DFT results

* GaInCdSe2Te2 in C2, +2.4% strain along [001], no Poisson relaxation: r2SCAN meta-GGA strain energy 2.488 meV atom⁻¹, tension-positive uniaxial stress 1.039 GPa
* CuNb2CS2 in P3m1: PET-OMAD-S (machine-learned potential) V/N 14.3 Å³/atom
* FrNiH in Cmcm: r2SCAN+rVV10 formation energy from the elements 0.10 eV/atom
* AlRu5W2 in Amm2: PET-OMAD-S (machine-learned potential) (remark: without LO-TO splitting) highest optical phonon frequency at Γ 358 1/cm
* K3SbTe3 in R3m: MACE-MPA-0 (machine-learned potential) bulk elastic modulus 11 GPa
* Sc2SbBi in P63/mmc, +0.5% biaxial strain in the (0001) plane: r2SCAN meta-GGA cell length a 4.231 Å, lattice constant c 13.76 Å, mass density 6.550 g/cm3, average nearest-neighbor distance 2.967 Å, shortest bond length from Sb to its first coordination sphere 2.945 Å, longest Sb–X distance (X = first-shell neighbor) 2.945 Å
* chalcopyrite CuBSe2 in I-42d, +0.5% biaxial strain in the (001) plane: r2SCAN meta-GGA V/N 17.0 Å³/atom
* WCoP2 in P63/mmc: HSE06 hybrid DFT mean density of states in a window of roughly ±0.2 eV centred on EF 0.339 states/eV per atom